Simulation summary

Within r2SCAN+rVV10 on rev-vdW-DF2 geometries, an ordered monolayer of the thiol C11H22S (R-SH → RS* + ½ H2, R = undec-10-enyl) on bare Ta(110) substrate (3.72 molecules per nm², 2 per cell) (remark: this kind of calculation missed its lab check; such changes were mostly too negative) is found to have a change in work function on coating of -2.03 eV.
Pca2₁ Hf0.25Zr0.75O2 with 12.5% Ga on cation sites, compensated by vacancies on 3.12% of O sites (stress-free, one quasi-random Zr21Hf7Ga4O62 cell, uniform polarization reversal with oxygen crossing the cation planes, through Pbcm) was studied in r2SCAN+rVV10 (remark: the polar phase is strongly distorted; includes an atom's hop to another site), where its mean travel of the anions relative to the cations equals 0.825 Å and its effective charge of an anion over its travel equals -2.01 e.
Within transition-state theory on r2SCAN+rVV10, the reaction Sb(CH3)3(g) → Sb(CH3)2* + CH3* (dissociative adsorption) at two atoms of one trimer (bare As and bare As) on (111)B-oriented GaAs with a clean 2×2 surface (1.66 nm² cell) (remark: this method missed its lab check on barriers; a lower path may exist) is found to have a log10 of the rate of crossing the barrier in s⁻¹ (from the gas at 1 Torr, per free site, 400 °C) of -12.3, a log10 of the rate of crossing the barrier in s⁻¹ (from the gas at 1 Torr, per free site, 550 °C) of -9.5, a log10 of the rate of crossing the barrier in s⁻¹ (from the gas at 1 Torr, per free site, 700 °C) of -7.6, a log10 of the rate constant of crossing the barrier in s⁻¹ (from the adsorbed state, 400 °C) of -4.3, a log10 of the rate constant of crossing the barrier in s⁻¹ (from the adsorbed state, 550 °C) of -0.9 and a log10 of the rate constant of crossing the barrier in s⁻¹ (from the adsorbed state, 700 °C) of 1.4.
Ca on Al's site next to a vacancy of Al in theta-Al2O3 [C2/m] (in the lowest form on its migration path) was studied in HSE06 (remark: depends on the cell's size; a rival form or path lies close; not checked against measurements), where its relaxation volume (charge -4, Fermi level at the valence band top) equals 13.0 Å³ and its relaxation volume (charge -4, Fermi level at the conduction band bottom) equals -16.1 Å³.
Zn2SnO4 (P4122) with Si on 25% of the Sn sites (3.1×10²¹ cm⁻³) (periodic array of neutral dopants, at the undoped r2SCAN lattice) was studied in r2SCAN (remark: not checked against measurements), where its mean linear lattice strain if the cell were freed equals -1.338 %, its lattice strain along c if the cell were freed equals -1.565 %, its lattice strain perpendicular to c if the cell were freed equals -1.225 %, its linear lattice strain per dopant density equals -4.34 Å³ and its theoretical change in the band gap from the dopants' lattice strain alone equals 0.173 eV.
A Zn atom (neighbours O at 1.96, 1.96, 1.96 and 2.03 Å; nearest metal In at 3.07 Å; 2.4 Å from the defect) at interstitial H (charge +1; as a hydroxyl; nearest metals Zn at 2.4 Å, In at 2.6 Å, In at 2.7 Å, In at 2.8 Å and Zn at 2.8 Å) in amorphous indium zinc oxide with an atomic In:Zn ratio of 5:1 was studied in r2SCAN (remark: such values missed their lab check; a learned potential made the glass), where its quadrupole coupling C_Q of ⁶⁷Zn equals 17.2 MHz and its field-gradient asymmetry η equals 0.21.
Within r2SCAN on HSE06 geometries, a Sc–Ti defect pair (Sc_Mg–Ti_Mg) in rocksalt MgO (charge 0, spin 3/2, about C2v symmetry, nucleus: O with 4 Mg at 2.01 to 2.14 Å, 1 Sc at 2.12 Å and 1 Ti at 2.17 Å, 2.17 Å from the atom with the most spin, mean of 2 alike) is found to have a quadrupole coupling eQVzz/h of ¹⁷O of 0.59 MHz and a net spin on the atom (in its Voronoi cell) of 0.088 electrons.
Within r2SCAN on r2SCAN+rVV10 geometries, the reaction As-As + HF → As-F + H-As of one molecule with one As-As bond in As2Se3 (amorphous) (at one 2.55 Å bond picked for a low transition state, with the attacked As bonded to 2 Se and 1 As, and the leaving As to 2 Se and 1 As at angles of 101° and 103° to the bond) (remark: barely checked against measurements; a learned potential made the glass; other bonds change too; probably about 0.2 eV too low, to judge by coupled cluster on molecules; the highest of 3 saddles) is found to have a transition-state energy (relative to the free gas and the empty glass) of 0.89 eV and an activation barrier (from the molecule's lowest state beside the bond) of 1.22 eV.
Within HSE06 ΔSCF on r2SCAN geometries, B on Ge's site next to Sb on Si's site in zinc-blende SiGe [F-43m] (an ordered alloy, charge 0, atom: B with 3 Si at 2.08 Å and 1 Sb at 2.33 Å, part of the defect) (remark: such values missed their lab check, which had only other elements; one k-point can split like atoms by about 0.3 eV) is found to have a core-level B 1s binding-energy shift (relative to B on Ge's site at charge -1) of 0.65 eV.
Within r2SCAN+rVV10, Pb-doped BaTiO3 perovskite (4 Pb replacing Ba per 8 f.u.) (one quasi-random cell, stress-free, space group P42mc, pseudocubic axes a ≤ b ≤ c) (remark: this method missed its lab check; the cell is polar, so this may be a frozen ferroelectric's response) is found to have a soft-mode frequency along a of 85 cm-1, a soft-mode frequency along b of 85 cm-1, a soft-mode frequency along c of 86 cm-1, a soft-mode share of the ionic permittivity along a of 0.14, a soft-mode share of the ionic permittivity along b of 0.14 and a soft-mode share of the ionic permittivity along c of 0.14.
Within r2SCAN+rVV10//rev-vdW-DF2, cyclo[CH(SiCl2)CHCHCHCH]* → (Cp)* + SiCl2* on the Si/Ti-terminated C54-TiSi2(131) surface (axes a < b < c) (remark: not checked against measurements) is found to have a reaction energy (each species adsorbed separately) of -1.38 eV.
Within r2SCAN+rVV10//rev-vdW-DF2, MoF6(ads) on Mo3Si(110) (Si-term., 3.0 N(CH3)2/nm² preadsorbed) (1.35 nm² cell) (remark: the same calculation in rev-vdW-DF2 missed its lab check on clean surfaces; the layer rearranges into a higher form than its reference, and a lower one may exist) is found to have an adsorption energy (negative if bound) of -2.63 eV and a change in adsorption energy from the clean surface (positive if weaker) of -0.05 eV.
Within ωB97M-V/SMD//B3LYP-D4, the aqueous cleavage of the Si-Si bond of SiHF-Si on an edge of a ten-atom cage cut from silicon and capped with H, as on a (100) face (a cluster model of silicon) by F⁻ with NH4⁺ (3 further explicit waters, etchant at 1 mol/L, its parts already together, associative path) (remark: this method missed its lab check; B3LYP-D4 and ωB97M-V disagree, so the saddle may be misplaced) is found to have a Gibbs energy barrier at 25 °C (largest rise from the reactants or any minimum reached first) of 53.4 kJ/mol and a log10 of the Eyring rate per bond in s⁻¹ (25 °C, 1 mol/L of preassociated etchant) of 3.4.
gaseous WCl5(OtBu) (name: (tert-butoxo)pentachlorotungsten) was studied in r2SCAN-D4//ωB97X-D3(BJ) (remark: not checked against measurements), where its vertical ionization energy equals 9.73 eV, its vertical electron affinity equals 3.05 eV, its adiabatic electron affinity equals 3.32 eV and its anion vertical detachment energy equals 3.42 eV.
CH3OH* → CH3O* + H* on Cp-precovered Rh(211) (1.7 Cp/nm²) (1.78 nm² cell) was studied in r2SCAN+rVV10//rev-vdW-DF2 (remark: not checked against measurements; the search may have missed a lower arrangement of the layer; the slab's lower magnetic state isn't used), where its reaction energy (each species adsorbed separately) equals -0.71 eV.
the homogeneous gas-phase protolytic reaction between SiCl3OH and H2O producing SiCl2(OH)2 and HCl was studied in ωB97X-D3(BJ), where its activation entropy at 298 K and 1 bar (from separated reactants, singlet path) equals -164.3 J/(mol K) and its zero-point contribution to the activation enthalpy (from separated reactants, singlet path) equals 7.4 kJ/mol.
Within PBEsol, random substitution of aluminum by titanium in Al2Cu [I4/mcm] (2.9 per 100 lattice sites, or 4% of the Al sites) is found to have a density of 4.57 g/cm³ and a volume change from the perfect crystal with as many sites (uncertain by 0.5 points or more) of -0.3 %.
A Zn atom (bonded to 4 O; to 5 O without the defect; 2.90 Å from the defect) at interstitial H (charge -1; as H on metal; nearest metals Zn at 1.6 Å, Ga at 1.8 Å, Zn at 2.9 Å, Ga at 3.0 Å and Ga at 3.3 Å) in amorphous phase of In-Ga-Zn-O with 1:1:2 cation stoichiometry was studied in LAK on r2SCAN geometries (remark: such values missed their lab check; a learned potential made the glass; usually not the lowest form at this charge; includes a lasting rearrangement of the glass), where its quadrupole coupling C_Q of ⁶⁷Zn equals -23.5 MHz.
Within HSE06-D3(BJ)//r2SCAN+rVV10 with a ωB97M-V cluster correction, the reaction O-H* + O-Al(OMe)2* → (O)2Al(OMe)* + MeOH (later ligand exchange; following O-H* + Al(OMe)3 → O-Al(OMe)2* + MeOH; the grafted Al is bonded to one O and one OH of the surface) on amorphous SiO2 with a surface OH density of 4.1 nm⁻² (1.45 nm² cell) (remark: not checked against measurements; one patch of a glass that a learned potential made) is found to have a reaction energy (to the separated products) of 1.54 eV, a reaction energy (to the adsorbed products, before desorption) of -0.13 eV and a desorption energy of the gaseous product of 1.67 eV.
Na on Bi's site in rhombohedral Bi2Se3 [R-3m] (with the pure elements as reservoirs) was studied in HSE06 (remark: not checked against measurements), where its formation energy with Fermi level in mid gap equals -0.58 eV, its most stable charge with Fermi level in mid gap equals -2 e, its formation energy with Fermi level at valence band top (charge +2) equals 0.13 eV and its formation energy with Fermi level at valence band top (charge -2) equals 0.25 eV.
Within r2SCAN with HSE06 band edges + a polaron self-interaction correction, a Be-on-Ge substitution (Be_Ge) in hexagonal GeO2 is found to have a zero phonon line (electron capture at charge -1) of 1.81 eV, a relaxation energy (electron capture at charge -1) of 1.03 eV, a mean phonon energy (electron capture at charge -1) of 80 meV, a lower bound on the Huang Rhys factor (electron capture at charge -1) of 12.9, a classical barrier to nonradiative capture (electron capture at charge -1) of 0.15 eV and an emission width at 300 K (electron capture at charge -1) of 0.71 eV.
Within DD-r2SCAN, a N-on-O substitution (N_O) in cubic Sc2O3 [Ia-3] (net spin 1 μB at charge +4 and 2 μB at charge +3, in a metastable form at charge +3) (remark: it has rearranged away from the named sites; one charge is never the lowest (negative U)) is found to have a transition level above valence band (+4/+3) of 3.84 eV and a transition level below conduction band (+4/+3) of 2.87 eV.
Within HSE06 on r2SCAN geometries, a Zn atom (bonded to 4 O; 3.41 Å from the defect) at an O vacancy (charge +2; the missing O was bonded to 2 Ga and 1 Zn; nearest metals Ga at 1.6 Å, Ga at 2.0 Å, Zn at 2.0 Å, Zn at 3.0 Å and Zn at 3.4 Å) in amorphous gallium zinc oxide with an atomic Ga:Zn ratio of 1:1 (remark: such values missed their lab check; a learned potential made the glass; includes a lasting rearrangement of the glass) is found to have a quadrupole coupling C_Q of ⁶⁷Zn of -13.3 MHz.
Within r2SCAN+rVV10, the reaction W-O + HF → W-F + H-O of one molecule with one W-O bond in WO3 (amorphous) (at one 1.76 Å bond picked for a low product, with the attacked W bonded to 5 O, and the leaving O to 2 W at an angle of 126° to the bond, in the product) (remark: a learned potential made the glass; its cells are open ones, with large voids; the molecule falls apart with no barrier) is found to have a distance from the attacked W to the leaving O of 2.26 Å, a distance from the attacked W to the molecule's F of 1.89 Å, a distance from the molecule's F to the transferred H of 2.30 Å and a distance from the leaving O to the transferred H of 0.97 Å.
P21/c monoclinic ZrO2 with cation-site Al (6.25%) and anion-site H (3.12%) (stress-free, one quasi-random Zr30Al2O62H2 cell) was studied in r2SCAN (remark: not checked against measurements), where its energy relative to the polar Pca21 phase equals -37.1 meV per formula unit.
Within HSE06, Ge on C's site next to a vacancy of C in C [Fd-3m] (charge +1, spin 1/2, about C2h symmetry, nucleus: C with 3 C at 1.51 to 1.53 Å and 1 Ge at 2.02 Å, with the most spin, mean of 2 alike) is found to have a principal ¹³C hyperfine value (smallest in size) of 58.3 MHz, a principal ¹³C hyperfine value (middle in size) of 59.1 MHz, a principal ¹³C hyperfine value (largest in size) of 139 MHz and a core-polarization part of the isotropic ¹³C hyperfine coupling of -30.3 MHz.
Within LAK ΔSCF on r2SCAN geometries, an O atom (of a hydroxyl; neighbours Zn at 2.00 Å (which has 5 O), In at 2.15 Å (5 O); H at 0.987 Å; 0.99 Å from the defect) at an O vacancy holding two H (charge +2; as one H on metal and a hydroxyl; the missing O was bonded to 2 In and 1 Zn; nearest metals Zn at 1.9 Å, In at 2.0 Å, In at 2.0 Å, In at 3.2 Å and Zn at 3.9 Å) in amorphous In-Zn oxide (In:Zn = 1:2) (remark: a learned potential made the glass; without the cell's charged background, about 0.2 eV higher per unit of positive charge) is found to have a core-level O 1s binding-energy shift (relative to its element's mean in the defect-free film) of 1.00 eV.
Within DD-PBE0 on HSE06 geometries, an Y–H defect pair (Y_Al–H_i) in 2H-AlN (charge 0, spin 1/2, about Cs symmetry, nucleus: N with 4 Al at 1.89 to 1.93 Å and 1 H at 2.04 Å, 2.04 Å from the atom with the most spin, mean of 2 alike) (remark: this charge is never the stable one) is found to have an isotropic ¹⁴N hyperfine coupling a of 16.1 MHz, an axial ¹⁴N hyperfine coupling b (A∥ = a + 2b) of 4.71 MHz, a quadrupole coupling eQVzz/h of ¹⁴N of 0.31 MHz and a net spin on the atom (in its Voronoi cell) of 0.086 electrons.
A Hf atom (bonded to 6 O at 2.03 to 2.22 Å; 2.1 Å from the defect's centre; 6.4 Å into the orthorhombic Hf0.5Zr0.5O2 from the interface) at an O vacancy (charge 0; 5.9 Å into the orthorhombic Hf0.5Zr0.5O2 from the interface) in a stack of o-Hf0.5Zr0.5O2(100)/a-SiO2 heterostructure was studied in HSE06 ΔSCF (remark: atoms' shifts narrowly missed their lab check; one small model of the interface; the alloy is an ordered stand-in; the frozen core made Hf's shifts 21% too large in test molecules), where its core-level Hf 4f binding-energy shift (relative to the mean line inside the orthorhombic Hf0.5Zr0.5O2 without the defect) equals -0.62 eV.
Within DD-PBE0 on HSE06 geometries, a W–Y defect pair (W_Hf–Y_Hf) in monoclinic HfO2 (charge 0, spin 1/2, about C1 symmetry, nucleus: W with 7 O at 1.92 to 2.22 Å, part of the defect and with the most spin) (remark: transition-metal guests' couplings missed their lab check; much of the isotropic part may be the PAW potential's error; the PAW potential made test molecules' isotropic parts too large; the orbital term is left out, and may be large; the isotropic part lacks core polarization) is found to have an isotropic ¹⁸³W hyperfine coupling a of -196 MHz.
a bilayer of GaSe-type Ga2SSe (Se-Ga-Ga-S from the bottom) on HfS2 in AbC AccA stacking (sites lettered from the bottom, anions in capitals, strained to a common lattice) was studied in HSE06-D3(BJ) on r2SCAN+rVV10 geometries (remark: not checked against measurements), where its electrostatic potential step (vacuum above minus below) equals -199.7 mV.
The recoil ejection of Ge from the surface of oxygen-modified germanium (100) (starting surface: clean, p(2×2) asymmetric dimers, amount added: 0.8 atoms/nm²) (kick along the outward normal to the Ge atom, which has 2 Ge-Ge and 1 Ge-O bonds to the surface and lies 0.07 Å below the highest atom, 1.28 nm² cell at 0 K) was studied in PBEsol on r2SCAN geometries (remark: the same calculation in r2SCAN missed its lab check on differences between elements' cohesive energies), where its frozen-atom removal energy (to take neutral Ge far away with every atom frozen) equals 5.79 eV.